According to SCAN, Ga₂AlPAs₂ (P3m1, #156) (remark: doubtful: it includes the strain energy of another functional's geometry) has an E_f of -0.49 eV per atom.